triclinic Be₂(BO₃)(NO₃) (No. 1) / r²SCAN+rVV10 / mean atomic volume: 10.6 Å³/atom
NaSbSe2 (C2/c) / r²SCAN+rVV10 / mean atomic volume: 26.4 Å³/atom